First-principles data

Compound & Space group & System & Functional & Remark & Result \\
\hline
Co3 Fe3 Ni2 & Fmmm, #69 & - & DFT (PBEsol) & - & computed bandgap energy 0.00 eV \\
Mn2IrCo2PdGa2 & Fmm2 & - & MACE-MPA-0 (machine-learned potential) & - & enthalpy of formation -0.27 eV atom⁻¹ \\
Ga1 Hf2 Ni4 Zn1 & P-3m1, #164 & under uniaxial strain of -1.6% in the [1-100] direction & mBEEF & - & density of states N(E) averaged over approximately EF ± 0.2 eV 0.602 states/eV per atom \\
Li2 Na1 P2 Y1 & P-3m1, #164 & with the lattice vectors of NaLi2AcP2 & DFT (PBEsol) & - & incompressibility 13 GPa \\
Ge1 O1 Zn3 & Pm-3m, #221 & - & DFT-LDA & - & density of states N(E) averaged over approximately EF ± 0.2 eV 0.283 states/eV per atom; elastic stiffness coefficient c11 145.8 GPa; elastic stiffness coefficient c12 97.55 GPa; elastic stiffness coefficient c44 -9.46 GPa \\
Pt7Mn4 & P-1 & - & PET-OMat-S (machine-learned potential) & not the ground state & lowest optical phonon frequency at Γ (imaginary shown as negative) 57.94 cm^-1 \\
Pt2 Rh1 Ru5 & P3m1, #156 & - & PET-OMAD-S (machine-learned potential) & - & elastic stiffness coefficient c44 82.44 GPa; Voigt-Reuss-Hill Poisson ratio ν_VRH 0.320; isotropic aggregate VP 5.587 km/s; transverse sound velocity vt of the polycrystalline aggregate 2.876 km/s; Debye temperature ΘD from the average sound velocity 400.2 K \\
Fe2 Pd7 & P-62m, #189 & - & DFT (PBEsol) & - & net spin moment 0.95 μB/atom \\
Ca2 H2 O3 & P-3m1, #164 & [11-20] axis strained by +1.6%, remaining dimensions unchanged & hybrid DFT (HSE06) & - & me* 0.50 m_0 \\
Hf1 Se6 Ti2 & C2/m, #12 & (001) biaxial strain, ε = -2.4% & hybrid DFT (HSE06) & doubtful & computed bandgap energy 0.37 eV \\
Mn3GeTe4 & I-42m & - & hybrid DFT (HSE06) & not the ground state & net spin moment 1.88 μB/atom \\
C14H8S6 & P21/c, #14 & under 4 GPa pressure & vdW-DF-cx & - & me* 1.60 m_0 \\
Al7 Nb2 Ni2 Ta1 & Cm, #8 & - & DFT (PBEsol) & - & density of states N(E) averaged over approximately EF ± 0.4 eV 0.611 states/eV per atom \\
Au1 La1 Pd1 Sn2 & P4/nmm, #129 & - & hybrid DFT (HSE06) & - & computed bandgap energy 0.00 eV \\
Gd1 Na1 Se2 & R-3m, #166 & - & DFT (r2SCAN) & - & volume 26.0 Å3/atom \\
Cd1 Mn1 Ni2 & I4/mmm, #139 & with the lattice vectors of MnCdAl2 & DFT (PBEsol) & doubtful & magneto-crystalline anisotropy energy per atom (positive values indicate an easy axis) -0.079 meV/atom \\